Relaxed structures from a DFT study of C2 adsorbed on Rh(111) precovered with 3.0 CHC per nm²

They can include metastable forms and reference structures, such as a clean host or a free molecule. Learned potentials proposed many of the starting structures, and made any amorphous part.

A slab (C8H3Rh64), relaxed in rev-vdW-DF2 with the first 32 atoms held:
75
Lattice="10.7803 0 0 -5.3901 9.336 0 0 0 22.5" pbc="T T F"
Rh 0 1.556 6
Rh 2.695 1.556 6
Rh 5.39 1.556 6
Rh 8.085 1.556 6
Rh -1.347 3.89 6
Rh 1.347 3.89 6
Rh 4.043 3.89 6
Rh 6.738 3.89 6
Rh -2.695 6.224 6
Rh 0 6.224 6
Rh 2.695 6.224 6
Rh 5.39 6.224 6
Rh -4.043 8.558 6
Rh -1.348 8.558 6
Rh 1.348 8.558 6
Rh 4.043 8.558 6
Rh 1.347 0.778 8.2
Rh 4.043 0.778 8.2
Rh 6.738 0.778 8.2
Rh 9.433 0.778 8.2
Rh 0 3.112 8.2
Rh 2.695 3.112 8.2
Rh 5.39 3.112 8.2
Rh 8.085 3.112 8.2
Rh -1.347 5.446 8.2
Rh 1.347 5.446 8.2
Rh 4.043 5.446 8.2
Rh 6.738 5.446 8.2
Rh -2.695 7.78 8.2
Rh 0 7.78 8.2
Rh 2.695 7.78 8.2
Rh 5.39 7.78 8.2
Rh 5.392 0.007 10.333
Rh 1.344 2.328 10.326
Rh -2.696 4.681 10.334
Rh 4.039 6.999 10.335
Rh 2.699 0 10.379
Rh 8.089 0.001 10.377
Rh 4.056 2.348 10.365
Rh 6.752 2.348 10.387
Rh 9.419 2.338 10.368
Rh 2.69 4.648 10.394
Rh 0.008 4.67 10.386
Rh 5.391 4.67 10.378
Rh -4.04 7.027 10.407
Rh -1.334 7.013 10.391
Rh 1.341 6.996 10.387
Rh 5.386 9.322 10.383
Rh 2.764 1.589 12.525
Rh -1.312 3.819 12.55
Rh -0.107 1.508 12.555
Rh 8.056 1.494 12.634
Rh 5.389 1.691 12.573
Rh 4.075 3.941 12.647
Rh 2.572 6.137 12.574
Rh 5.464 6.228 12.555
Rh -2.688 6.359 12.584
Rh 1.387 8.488 12.552
Rh 1.327 3.821 12.712
Rh 6.761 3.919 12.655
Rh -0.034 6.157 12.651
Rh 4.027 8.526 12.661
Rh -4.002 8.607 12.725
Rh -1.313 8.588 12.651
C 5.442 0.035 13.777
C -2.643 4.698 13.778
C 4.027 6.935 13.768
C 1.34 0.85 13.936
C 1.34 2.223 13.901
C 6.593 0.737 14.111
C -1.495 5.405 14.119
C 3.987 5.587 14.112
H 6.983 0.973 15.106
H 3.971 5.14 15.111
H -1.112 5.637 15.118

A slab (C8H3Rh64), relaxed in rev-vdW-DF2 with the first 32 atoms held:
75
Lattice="10.7803 0 0 -5.3901 9.336 0 0 0 22.5" pbc="T T F"
Rh 0 1.556 6
Rh 2.695 1.556 6
Rh 5.39 1.556 6
Rh 8.085 1.556 6
Rh -1.347 3.89 6
Rh 1.347 3.89 6
Rh 4.043 3.89 6
Rh 6.738 3.89 6
Rh -2.695 6.224 6
Rh 0 6.224 6
Rh 2.695 6.224 6
Rh 5.39 6.224 6
Rh -4.043 8.558 6
Rh -1.348 8.558 6
Rh 1.348 8.558 6
Rh 4.043 8.558 6
Rh 1.347 0.778 8.2
Rh 4.043 0.778 8.2
Rh 6.738 0.778 8.2
Rh 9.433 0.778 8.2
Rh 0 3.112 8.2
Rh 2.695 3.112 8.2
Rh 5.39 3.112 8.2
Rh 8.085 3.112 8.2
Rh -1.347 5.446 8.2
Rh 1.347 5.446 8.2
Rh 4.043 5.446 8.2
Rh 6.738 5.446 8.2
Rh -2.695 7.78 8.2
Rh 0 7.78 8.2
Rh 2.695 7.78 8.2
Rh 5.39 7.78 8.2
Rh 8.081 0.001 10.339
Rh 1.342 2.326 10.327
Rh 5.388 4.675 10.341
Rh -1.354 6.997 10.338
Rh 4.062 2.328 10.355
Rh 6.735 2.327 10.377
Rh 9.415 2.334 10.371
Rh -0.002 4.644 10.388
Rh 2.683 4.65 10.411
Rh 8.087 4.662 10.379
Rh 1.357 6.984 10.376
Rh 4.038 6.991 10.381
Rh 6.73 7.012 10.42
Rh -2.697 9.317 10.375
Rh -0.003 9.32 10.396
Rh 5.392 9.325 10.378
Rh 2.771 1.51 12.542
Rh -0.076 1.577 12.536
Rh 5.364 1.531 12.559
Rh 8.09 1.602 12.628
Rh 6.747 3.848 12.607
Rh -1.388 3.907 12.615
Rh 4.019 3.864 12.592
Rh 0.083 6.138 12.579
Rh -2.767 6.214 12.571
Rh 2.675 6.193 12.568
Rh 5.389 6.273 12.639
Rh 1.319 8.533 12.589
Rh 4.043 8.516 12.606
Rh 1.381 3.833 12.711
Rh -1.315 8.543 12.652
Rh -4.084 8.582 12.715
C -1.344 6.971 13.789
C 8.048 0.137 13.863
C 1.339 0.842 13.925
C 1.347 2.221 13.896
C 5.349 4.807 13.87
C -1.312 5.623 14.118
C 5.398 3.486 14.203
C 2.688 8.152 14.201
H 5.4 2.913 15.13
H -1.295 5.139 15.098
H 2.694 7.585 15.132

A slab (C8H3Rh64), relaxed in rev-vdW-DF2 with the first 32 atoms held:
75
Lattice="10.7803 0 0 -5.3901 9.336 0 0 0 22.5" pbc="T T F"
Rh 0 1.556 6
Rh 2.695 1.556 6
Rh 5.39 1.556 6
Rh 8.085 1.556 6
Rh -1.347 3.89 6
Rh 1.347 3.89 6
Rh 4.043 3.89 6
Rh 6.738 3.89 6
Rh -2.695 6.224 6
Rh 0 6.224 6
Rh 2.695 6.224 6
Rh 5.39 6.224 6
Rh -4.043 8.558 6
Rh -1.348 8.558 6
Rh 1.348 8.558 6
Rh 4.043 8.558 6
Rh 1.347 0.778 8.2
Rh 4.043 0.778 8.2
Rh 6.738 0.778 8.2
Rh 9.433 0.778 8.2
Rh 0 3.112 8.2
Rh 2.695 3.112 8.2
Rh 5.39 3.112 8.2
Rh 8.085 3.112 8.2
Rh -1.347 5.446 8.2
Rh 1.347 5.446 8.2
Rh 4.043 5.446 8.2
Rh 6.738 5.446 8.2
Rh -2.695 7.78 8.2
Rh 0 7.78 8.2
Rh 2.695 7.78 8.2
Rh 5.39 7.78 8.2
Rh 8.076 0.011 10.346
Rh 1.345 2.332 10.332
Rh 5.391 4.68 10.338
Rh -1.343 6.998 10.342
Rh 0.004 0.008 10.365
Rh 4.067 2.336 10.356
Rh 6.74 2.346 10.386
Rh 9.418 2.347 10.369
Rh -2.695 4.669 10.379
Rh -0.001 4.653 10.392
Rh 2.678 4.674 10.386
Rh -4.041 7.024 10.408
Rh 1.363 6.996 10.392
Rh 4.038 7.018 10.384
Rh -2.688 9.322 10.369
Rh 0.001 9.323 10.382
Rh 2.784 1.511 12.537
Rh 5.37 1.526 12.521
Rh -0.07 1.598 12.54
Rh 8.071 1.629 12.629
Rh 3.991 3.828 12.552
Rh -1.394 3.946 12.641
Rh 0.124 6.144 12.583
Rh -2.779 6.221 12.566
Rh 2.726 6.171 12.63
Rh 5.384 6.366 12.58
Rh 1.308 8.52 12.586
Rh 4.026 8.602 12.627
Rh 1.356 3.824 12.713
Rh 6.721 3.879 12.661
Rh -1.312 8.535 12.656
Rh -4.061 8.605 12.718
C 5.356 4.7 13.76
C -1.338 6.945 13.768
C 1.398 0.845 13.938
C 1.36 2.221 13.909
C 2.457 9.259 13.899
C 4.19 5.381 14.099
C -1.304 5.598 14.111
C 8.962 0.578 14.271
H -1.287 5.147 15.109
H 3.79 5.595 15.096
H 9.488 0.863 15.178
